Calculated properties

- alpha-lithium zirconium phosphate: r2SCAN meta-GGA net magnetization 0.0 μB per atom
- EuSn (space group Cmcm, no. 63): r2SCAN meta-GGA net magnetization 3.6 μB per atom
- PtCuB (space group Fddd, no. 70): r2SCAN meta-GGA net magnetization 0.0 μB per atom
- WOsIr (space group Pnma, no. 62): DFT (PBE) net magnetization 0.0 μB per atom
- Na3InThO5 (space group Cm, no. 8): r2SCAN meta-GGA net magnetization 0.0 μB per atom
- TiCoAuIn (space group P4/nmm, no. 129): r2SCAN meta-GGA net magnetization 0.0 μB per atom
- SrAu3 (space group P63/mmc): DFT (PBE) net magnetization 0.0 μB per atom
- CaSn2Cl6 (space group P3, no. 143): optB86b-vdW net magnetization 0.0 μB per atom
- MnIr2Al4 (space group Immm, no. 71): r2SCAN meta-GGA net magnetization 0.0 μB per atom
- Zr3Au2Al (space group Fd-3m, no. 227): r2SCAN meta-GGA net magnetization 0.0 μB per atom
- Na2AgMnCl6 (space group P21/c): r²SCAN+U net magnetization 0.4 μB per atom
- LaSi (space group Cmcm): r2SCAN meta-GGA (remark: the magnetic order is undecided) net magnetization 0.1 μB per atom
- CsRb3HgAs2 (space group P-3m1, no. 164): r²SCAN+rVV10 net magnetization 0.0 μB per atom
- Li4Hf2Se3S3 (space group P-62m): DFT (PBE) net magnetization 0.0 μB per atom
- CdHfO3 (space group R32): r2SCAN meta-GGA net magnetization 0.0 μB per atom
- CsNiMoCl6 (space group P-6m2, no. 187): r²SCAN+U+rVV10 net magnetization 0.0 μB per atom